First-principles data

## tetragonal RbAlF₄(001)/hexagonal ZnO(101̄0) interface
r2SCAN+rVV10 results
W_sep: 0.291 J/m²
shortest nearest-neighbour distance across the interface: 2.80 Å
interfacial dipole energy: -0.758 eV